First-principles data

trigonal Mg2SSe (space group P3m1) by r2SCAN meta-GGA => energy of formation -1.57 eV per atom
BN (space group P-6m2) by PET-MAD-S 1.6 (machine-learned potential) (remark: doubtful: it includes the strain energy of another functional's geometry) => energy of formation 1.18 eV per atom [observed: BN (phase not stated): formation enthalpy -254.4 kJ/mol (298 K)]
monoclinic HfGeSiO6 (space group P2) by DFT (PBE) => energy of formation -2.47 eV per atom
rhombohedral Mg2Mn3AlTe8 (space group R-3m) by revPBE (remark: doubtful: it includes the strain energy of another functional's geometry) => energy of formation -0.37 eV per atom
trigonal Hg6S5Se (space group P3m1) by PET-MAD-S 1.6 (machine-learned potential) => energy of formation -0.23 eV per atom
HfTiSi2 (space group Pmmm) by DFT (PBE) => energy of formation -0.47 eV per atom
trigonal HfV3Nb2N6 (space group P3m1) by MACE-MPA-0 (machine-learned potential) => energy of formation -1.11 eV per atom
tetragonal LiInO2 (space group P41212) by DFT-LDA => energy of formation -1.89 eV per atom